Calculated properties

With r²SCAN, we obtain for CuPt2W (P4/mmm, no. 123) (biaxially strained by +0.75% in the (100) plane) a density of states within about 0.2 eV of the Fermi level of 0.447 states/eV per atom, a mean Fermi velocity of 5.721 10⁵ m/s, an energy relative to the unstrained cell of 2.253 meV/atom and a mean in-plane stress, positive in tension of 3.248 GPa.

Calculations on Lu2CdSiO6 (R-3, no. 148) with DFT-LDA (remark: doubtful: it includes the strain energy of another functional's geometry) yield an energy of formation of -3.02 eV per atom.

With OFR2, we obtain for WTa2SiC4 (P3m1, no. 156) (biaxially strained by -1.6% in the (0001) plane) a calculated band gap of 0.00 eV.

With GGA-PBEsol, we obtain for LuCaNaF6 (P3, no. 143) an energy of formation of -3.75 eV per atom.

Calculations on Zn2AuCaSi (I4mm, no. 107) (uniaxial strain ∥ [100]: -2.4%) with HISS yield a volume of 18.7 Å³ per atom.

Calculations on ScAs3Se4Te2 (Cm, no. 8) with r²SCAN+D3(BJ) yield an energy of formation of -0.48 eV per atom.

With SCAN+rVV10, we obtain for ZnNb2C (P63/mmc, no. 194) (biaxially strained by +2% in the (10-10) plane) a density of states within about 0.2 eV of the Fermi level of 0.319 states/eV per atom.

Calculations on Ta2Sn2S7Se (P3m1) with r²SCAN yield a calculated band gap of 0.00 eV.